First-principles data

compound & space group & functional & volume [Å3/atom] \\
\hline
NaLuRhSb & Imm2 & SevenNet-0 (machine-learned potential) & 19.6 \\